1. Fe5ZrNb4 (P4/mmm), pressure: 6 GPa: DFT-PBEsol transverse speed of sound in a polycrystal 2.562 km/s, elastic Debye temperature 359.1 K
2. GeSi8C (R3m), on the lattice of SnSi8C: PET-MAD-S 1.6 (machine-learned potential) bulk modulus 75 GPa
3. CoCsS2 (R3m), at the lattice parameters of CsIrS2: rVV10 hole mass (harmonic mean over directions) 2.345 m_e
4. HgZnSSe (P3m1), (10-10)-plane biaxial strain: -4.5%: MACE-MPA-0+D3(BJ) (machine-learned potential) lowest optical phonon at the zone centre (negative if imaginary) 28.19 cm⁻¹
5. AgZrLaN (Cmcm), (100)-plane biaxial strain: -2%: DFT (r2SCAN) volume 19 Å³/atom
6. Cr9W4 (R-3m), -2.4% biaxial strain in (0001), no Poisson relaxation: r2SCAN+rVV10 calculated band gap 0.0 eV
7. SnAuCu6 (P-6m2): DFT-PBEsol (remark: without LO-TO splitting) highest zone-center phonon 224 cm-1
8. Ta7Co6 (R-3m): LDA (VWN) density of states within about 0.4 eV of the Fermi level 1.055 states/eV per atom